Calculated properties

With PBE, we obtain for C (Fd-3m) (+3.6% biaxial strain in the (001) plane) a lowest ω_opt(Γ) (< 0 if imaginary) of 1217 1/cm.

With PET-OMAD-S (machine-learned potential), we obtain for GaB2N2P (No. 156) a V/N of 10 Å³ per atom.

With PET-OMat-S (machine-learned potential), we obtain for Ti3VWC5 (No. 160) (remark: without LO-TO splitting) a highest-frequency Γ mode without LO–TO splitting of 687 1/cm.

Calculations on 1T-HfSe2 (+1% isotropic strain within the (0001) plane) with PET-OMat-S+D3(BJ) (machine-learned potential) yield a lowest ω_opt(Γ) (< 0 if imaginary) of 87.60 1/cm.

Calculations on Fe5Co3 (No. 65) (-0.75% isotropic strain within the (001) plane) with MEAM (force field) yield a strain energy per atom of 1.453 meV/atom and a mean in-plane stress (negative in compression) of -2.745 GPa.

With PBEsol, we obtain for ordered InGa0.5Al0.5S3 (No. 146) a calculated smallest valence-to-conduction band gap at the same k-point of 0.750 eV.

With PBEsol, we obtain for TaReS2Te2 (No. 44) (+3% isotropic strain within the (010) plane) a calculated band gap of 0.0 eV.

With MACE-MPA-0 (machine-learned potential), we obtain for BaRuO2S (P4/mmm) a V/N of 17 Å³ per atom.

With HSE06@PBE, we obtain for ordered Ge1.5Si1.5N4 (No. 5) (-2% isotropic strain within the (100) plane) a calculated band gap of 4.5 eV.

With HSE06, we obtain for W3ReSe8 (P-6m2) a highest spin magnetic moment among all atomic sites of 0.763 μB.

Calculations on Hf3Ta2Se8Te2 (No. 156) (at a pressure of 1.5 GPa) with PBE yield an electronic density of states near the Fermi level (within about 0.4 eV) of 0.370 states/eV per atom.

With PET-OMat-S (machine-learned potential), we obtain for Ni2TiO4 (No. 227) a VRH shear modulus G of 74.63 GPa, a Young's modulus E in the Hill approximation of 196.5 GPa, a C11 of 261.2 GPa, a C12 of 137.0 GPa, a C44 of 84.38 GPa and a Poisson's ratio νH in the Hill approximation of 0.316.

With HSE06, we obtain for Ga2ScN3 (No. 186) a calculated band gap of 3.2 eV.

With GFN1-xTB (tight binding), we obtain for ordered Sn0.25Si0.25Ge0.5 (No. 122) (-2% isotropic strain within the (001) plane) a V/N of 25 Å³ per atom.

With PBE, we obtain for Pb2ZrSnO6 (R3m) (-2.25% uniaxial strain along [0001]) an average Poisson strain of 0.527 %.

With LDA, we obtain for ordered In0.5Ga0.5S0.5Se0.5 (No. 6) (uniaxial [100] strain of +0.75%) an average electron effective mass of 0.09 m₀.